First-principles data

MoSe<sub>8</sub>W<sub>3</sub> (P-6m2, No. 187) / r2SCAN+rVV10 / modulus of rigidity: 37 GPa / E-modulus: 90 GPa